Calculated properties

compound & symmetry & theory & result \\
\hline
SrPtGe2 & Cmcm, No. 63 & DFT-r2SCAN & mean atoms-in-molecules (AIM) charge on Sr 1.41 e; mean atoms-in-molecules (AIM) charge on Pt -1.21 e; mean atoms-in-molecules (AIM) charge on Ge -0.10 e \\
Ba6In2OF & Fm-3m, No. 225 & r2SCAN+rVV10 & heat of formation -1.5 eV per atom \\
SrZrPd2 & P4/mmm & DFT-r2SCAN & principal EFG component Vzz at the Sr site -9.36 ×10²¹ V/m²; electric field gradient asymmetry η at the strontium nucleus 0.00; absolute value of the nuclear quadrupole coupling constant of strontium 69.0 MHz; highest-frequency Sr NQR line 11.5 MHz; principal EFG component Vzz at the Zr site 6.13 ×10²¹ V/m²; electric field gradient asymmetry η at the zirconium nucleus 0.00 \\
Ba2In7Si & P-4m2, No. 115 & DFT-r2SCAN & average volume per atom 29 Å3/atom \\